Simulation summary

* gaseous MoCl3(NCMe), name: (acetonitrile)trichloromolybdenum: ωB97M-V//ωB97X-D3(BJ) (remark: not checked against measurements) vertical ionization potential 7.95 eV, ionization energy (adiabatic) 7.04 eV, electron affinity (vertical) 1.32 eV, AEA 2.30 eV, vertical photodetachment energy of the anion 2.85 eV
* amorphous GaF$_{3}$, reaction GaCl2* + F* → Ga vacancy + GaFCl2(g) at a top Ga atom (originally bonded to 5 F), A = 1.39 nm² per surface cell: r2SCAN+rVV10 (remark: not checked against measurements; a state may be metastable; one site of one small amorphous model) ΔE$_{des}$ of the etch product 2.78 eV
* the gas-phase reaction Li(NMe2) → LiH + MeN=CH2: CCSD(T)//PBE0-D3(BJ) (remark: not checked against measurements) 298 K reaction enthalpy 145.2 kJ/mol
* gas-phase ion-pair formation e⁻ + GaMe2(OSiH3) → GaMe(OSiH3)⁺ + CH3⁻ + e⁻: B2GP-PLYP-D3(BJ)//ωB97X-D3(BJ) (remark: not checked against measurements) 0 K thermochemical threshold energy 9.76 eV